Calculated properties

LaRuSi₂ (P2₁/m) by DFT-r2SCAN -> occupation n_3p per Si atom 2.7, mean energy of the filled silicon 3p states measured from the Fermi level -3.37 eV